Calculated properties

Calculations on rhombohedral KCdBr3 (R-3) with HSE06 yield a calculated energy gap of 4.32 eV.

Calculations on monoclinic Li5CSe2 (C2/m) with HSE06 yield a calculated energy gap of 3.59 eV.

Calculations on orthorhombic rubidium lead trichloride (Pnma) with HSE06 yield a calculated energy gap of 4.80 eV.

Calculations on rhombohedral Ca2Hf3O8 (R-3m) with HSE06 yield a calculated energy gap of 5.77 eV.

Calculations on trigonal ordered Ba0.5Sr0.5PtAs (P-3m1) with r2SCAN yield a calculated energy gap of 0.00 eV.

Calculations on tetragonal Li2SrAs2 (I4/mmm) (start: HSE06) with GW (G0W0 from HSE06) yield a calculated energy gap of 0.67 eV.

With r2SCAN+rVV10, we obtain for KSmS2 (R-3m) (remark: 4f levels left out) a calculated energy gap of 2.56 eV.

With DD-r2SCANH, we obtain for tetragonal Ca2SiP4 (I-42d) a calculated energy gap of 1.44 eV.

Calculations on vacancy-ordered double perovskite rubidium hexachloropalladate with HSE06 yield a calculated energy gap of 2.28 eV.

With r2SCAN+rVV10, we obtain for trigonal Cs2Rb3K4As3 (P-3m1) a calculated energy gap of 1.32 eV.

With HSE06, we obtain for Sr2H3Br (P-3m1) a calculated energy gap of 2.99 eV.

Calculations on monoclinic KAuTe4 (P2/c) with r2SCAN+rVV10 yield a calculated energy gap of 0.54 eV.

Calculations on orthorhombic mercury(I) tellurite (Pma2) with HSE06 yield a calculated energy gap of 3.11 eV.

Calculations on hexagonal ordered GaSe0.5S0.5 (P6_3mc) with HSE06 yield a calculated energy gap of 2.11 eV.

Calculations on tetragonal Sr3Ta5O15 (P4/mmm) with r2SCAN yield a calculated energy gap of 0.00 eV.

Calculations on PdF4 (P41212) with HSE06 yield a calculated energy gap of 3.03 eV.

With an optimally tuned hybrid with spin-orbit coupling, we obtain for tetragonal Ba2OSe (P4/nmm) a calculated energy gap of 3.79 eV.

Calculations on rhombohedral Ba2AsI (R-3m) with PBE yield a calculated energy gap of 1.28 eV.

Calculations on cristobalite-type phosphorus oxynitride (I2_12_12_1) with HSE06 yield a calculated energy gap of 6.74 eV.

Calculations on PbTiO3 (R-3) with HSE06 yield a calculated energy gap of 3.04 eV.

With DD-r2SCANH with spin-orbit coupling, we obtain for tetragonal Sr5Cu2F12 (I4/mmm) a calculated energy gap of 5.84 eV.

With HSE06, we obtain for tetragonal thallium perrhenate (I4_1/amd) a calculated energy gap of 4.29 eV.

Calculations on KYSn (Pnma) (no spin) with PBE yield a calculated energy gap of 0.58 eV.

With r2SCAN, we obtain for hexagonal Hf3Zr2NiSn3 (P6_3/mcm) a calculated energy gap of 0.00 eV.